Compound & System & Theory & Remark & Result \\
\hline
Ta(110) with 0.8×10¹⁴ Cl/cm² on its terrace & etch step *TaCl + *Cl → TaCl2(g) (the Ta is an adatom, and takes Cl from the terrace), 1.23 nm² cell & rev-vdW-DF2//r2SCAN+rVV10 & not checked against measurements; the open-shell product is less sure; the product is barely a minimum & energy to desorb the gaseous product 5.57 eV \\
β-phase Si$_{3}$N$_{4}$(0001) at coverages of 6.0 NH$_{2}$ nm⁻² and 6.0 NH nm⁻² & reaction N-H* + Mg(EtCp)2 → N-Mg(EtCp)* + EtCpH (first ligand exchange), 1.50 nm² cell & HSE06-D3(BJ)//r2SCAN+rVV10 & not checked against measurements; includes a rearrangement after desorption & energy of desorption of the volatile reaction product -0.03 eV \\
hydroxylated hexagonal La2O3(0001), with 10.0 OH per nm² & reaction O-H* + Zr(NMe2)4 → O-Zr(NMe2)3* + HNMe2 (first ligand exchange), 1.20 nm² cell & ωB97M-V//r2SCAN+rVV10 & not checked against measurements; includes a rearrangement after desorption & desorption energy of the volatile product -0.21 eV \\
SiO$_{2}$(101) (α-cristobalite, 4.9 single silanols/nm²) & reaction O-AlMe2* + H2 → O-AlHMe* + CH4 (co-reactant's ligand exchange; following O-H* + AlMe3 → O-AlMe2* + CH4; the grafted Al is bonded to one O and one OH of the surface), 1.63 nm² cell & r2SCAN+rVV10 & not checked against measurements; includes a rearrangement after desorption & energy of desorption of the volatile reaction product -0.50 eV \\
dimerized Si(100)-(2×1), θ(H) = 1 ML, one H on every dimer atom & reaction Si-H* + Sb(NMe2)3 → Si-Sb(NMe2)2* + HNMe2 (ligand exchange on a hydrogen-ended surface), 1.18 nm² cell & RPBE//r2SCAN+rVV10 & not checked against measurements; includes a rearrangement after desorption & desorption energy of the volatile product -0.91 eV \\
pristine (1$\bar{1}$02) facet of α-Al$_{2}$O$_{3}$ & etch step *OH + *OH → *O + H2O(g) (H2O forming from OH and a neighbouring OH; once the site has reacted with 2 HF), 1.22 nm² cell & r2SCAN+rVV10 & not checked against measurements; a better way to the gas may need less; the product is barely a minimum & E$_{des}$ of the gaseous product 2.48 eV \\
otherwise H-covered AlN(0001) & reaction OH* + H* → O* + H2(g) (elimination from an adsorbed fragment; the group's H leaves with the other site's H, and its O atom bonds to that site) at two neighbouring top atoms (Al-OH and Al-H), H on three top atoms in four, 1.00 nm² cell & HSE06-D3(BJ)//r2SCAN+rVV10 & not checked against measurements; the surface rearranged as it relaxed & desorption energy of the volatile product 0.21 eV \\
fivefold-coordinated site on the α-AlF$_{3}$ (01$\bar{1}$2) surface & ligand transfer F* + SiHCl(CH3)2 → H* + SiFCl(CH3)2, which hands H to a top Al atom (originally bonded to 5 F), 1.92 nm² cell & ωB97M-V//r2SCAN+rVV10 & not checked against measurements; includes a rearrangement after desorption & energy to desorb the gaseous product 0.07 eV \\
adsorbate-free GaP(110) & etch step *PH2 + *PH → *P + PH3(g) (PH3 forming from PH2 and a neighbouring PH; once the site has reacted with 3 HF), 1.25 nm² cell & r2SCAN+rVV10 & not checked against measurements; a better way to the gas may need less; the product's form varies between like surfaces & E$_{des}$ of the gaseous product 1.41 eV \\
Ge(111) terminated with one H per outermost Ge atom & etch step (*Ge)2GeI2 → the surface without it + GeI2(g) (GeI2 leaving; once the site has reacted with 1 HI), 1.25 nm² cell & rev-vdW-DF2//r2SCAN+rVV10 & r2SCAN+rVV10 missed its lab check on desorption; the product is barely a minimum & energy to desorb the gaseous product 0.54 eV \\
anatase TiO$_{2}$ (101) surface without adsorbates & etch step *Ti + *OH + HBr(g) → *Ti-Br + H2O(g) (HBr turning OH into H2O; once the site has reacted with 1 HBr), 1.16 nm² cell & r2SCAN+rVV10 & not checked against measurements; includes a rearrangement after desorption & E$_{des}$ of the gaseous product 0.82 eV \\
amorphous Ta$_{2}$O$_{5}$ with 4.7 OH/nm² & reaction O-H* + O-Ti(OiPr)3* → (O)2Ti(OiPr)2* + iPrOH (later ligand exchange; following O-H* + Ti(OiPr)4 → O-Ti(OiPr)3* + iPrOH; the grafted Ti is bonded to two O and one OH of the surface), 1.27 nm² cell & ωB97M-V//r2SCAN+rVV10 & not checked against measurements; one patch of a glass that a learned potential made & desorption energy of the volatile product 1.88 eV \\